First-principles data

At the r²SCAN, from the optical spectrum level, tetragonal GaMnGe in P4/nmm, #129 shows a plasma energy of the free electrons of 4.61 eV.